First-principles data

We ran r2SCAN on MgAl2SiN4 [P2_1, #4] and found that its highest piezoelectric coupling k² for thickness-longitudinal vibration is 7.3 %, its maximum longitudinal piezoelectric strain coefficient is 5.6 pC/N, its largest e33 over all crystal orientations is 1.51 C/m2, its largest transverse piezoelectric stress coefficient e31,f of a film clamped in plane is 1.05 C/m2, its largest g33 over all crystal orientations is 60.3 mV m/N and its maximum energy harvesting figure of merit e31,f²/ε is 12.7 GPa. We ran r2SCAN on barium selenite (BaSeO3) [Cc, #9] and found that its highest piezoelectric coupling k² for thickness-longitudinal vibration is 16.5 %, its maximum longitudinal piezoelectric strain coefficient is 69.8 pC/N, its largest e33 over all crystal orientations is 1.02 C/m2, its largest transverse piezoelectric stress coefficient e31,f of a film clamped in plane is 0.97 C/m2, its largest g33 over all crystal orientations is 454.4 mV m/N and its maximum energy harvesting figure of merit e31,f²/ε is 6.4 GPa. We ran r2SCAN on GaZr2NbO8 [I-42m, #121] and found that its highest piezoelectric coupling k² for thickness-longitudinal vibration is 7.8 %, its maximum longitudinal piezoelectric strain coefficient is 62.6 pC/N, its largest e33 over all crystal orientations is 2.58 C/m2, its largest transverse piezoelectric stress coefficient e31,f of a film clamped in plane is 5.83 C/m2, its largest g33 over all crystal orientations is 117.0 mV m/N and its maximum energy harvesting figure of merit e31,f²/ε is 72.0 GPa. We ran a symmetry test for piezoelectricity on strontium zinc oxide (SrZnO2) [Cmcm, #63] and found that its highest piezoelectric coupling k² for thickness-longitudinal vibration is 0.0 %, its maximum longitudinal piezoelectric strain coefficient is 0.0 pC/N, its abs(d33) is 0.0 pC/N, its largest e33 over all crystal orientations is 0.00 C/m2, its largest transverse piezoelectric stress coefficient e31,f of a film clamped in plane is 0.00 C/m2 and its largest g33 over all crystal orientations is 0.0 mV m/N. When β-cristobalite silica [I-42d, #122] is calculated with r2SCAN, the highest piezoelectric coupling k² for thickness-longitudinal vibration is 0.7 %, the maximum longitudinal piezoelectric strain coefficient is 2.3 pC/N, the largest e33 over all crystal orientations is 0.13 C/m2, the largest transverse piezoelectric stress coefficient e31,f of a film clamped in plane is 0.21 C/m2, the largest g33 over all crystal orientations is 69.0 mV m/N and the maximum energy harvesting figure of merit e31,f²/ε is 1.2 GPa. We ran r2SCAN on LaYGa2O6 [R3, #146] and found that its highest piezoelectric coupling k² for thickness-longitudinal vibration is 15.7 %, its maximum longitudinal piezoelectric strain coefficient is 15.7 pC/N, its largest e33 over all crystal orientations is 3.54 C/m2, its largest transverse piezoelectric stress coefficient e31,f of a film clamped in plane is 0.53 C/m2, its largest g33 over all crystal orientations is 47.1 mV m/N and its maximum energy harvesting figure of merit e31,f²/ε is 0.8 GPa. When TaO(AsO4) [Cc, #9] is calculated with r2SCAN, the highest piezoelectric coupling k² for thickness-longitudinal vibration is 32.6 %, the maximum longitudinal piezoelectric strain coefficient is 40.9 pC/N, the largest e33 over all crystal orientations is 7.72 C/m2, the largest transverse piezoelectric stress coefficient e31,f of a film clamped in plane is 3.50 C/m2, the largest g33 over all crystal orientations is 45.3 mV m/N and the maximum energy harvesting figure of merit e31,f²/ε is 18.5 GPa. When MgBeGeSiN4 [Pc, #7] is calculated with r2SCAN, the highest piezoelectric coupling k² for thickness-longitudinal vibration is 3.2 %, the maximum longitudinal piezoelectric strain coefficient is 3.4 pC/N, the largest e33 over all crystal orientations is 1.04 C/m2, the largest transverse piezoelectric stress coefficient e31,f of a film clamped in plane is 0.77 C/m2, the largest g33 over all crystal orientations is 39.0 mV m/N and the maximum energy harvesting figure of merit e31,f²/ε is 6.9 GPa.